[PET-OMat-S (machine-learned potential)] Pd in Fm-3m, (001) surface, 11.6 Å film: surface energy = 1.48 J/m² [measured: Pd (fcc, Fm-3m): mean surface energy = 2.1 J/m²]
[DFT-r2SCAN] Sr2LaTaAs4 in C2/m, (100) surface, 21.4 Å film (remark: doubtful: it includes the strain energy of another functional's geometry): surface energy = 1.24 J/m²
[WC] (0 0 1)-oriented rock-salt ScN surface in Fm-3m, cubic, 13.5 Å film: surface energy = 1.35 J/m²
[PET-MAD-S 1.6 (machine-learned potential)] (11-20)-oriented rhombohedral ZnSnCTe surface in R3m, rhombohedral, 5.7 Å film: surface energy = 0.40 J/m²
[rVV10] (1 0 0)-oriented orthorhombic WMo surface in Cmmm, orthorhombic, 9.5 Å film (remark: doubtful: it includes the strain energy of another functional's geometry): surface energy = 3.87 J/m²
[DFT-PBEsol] MgCdSSe in P3m1, (11-20) surface, 8.3 Å film: surface energy = 0.42 J/m²
[PET-MAD-S 1.6 (machine-learned potential)] (0 0 1)-oriented orthorhombic CaI2 surface in Pnnm, orthorhombic, 9.1 Å film: surface energy = 0.28 J/m²
[DFT (LDA)] In3P2Sb in I-4m2, (100) surface, 10.8 Å film (remark: doubtful: it includes the strain energy of another functional's geometry): surface energy = 0.65 J/m²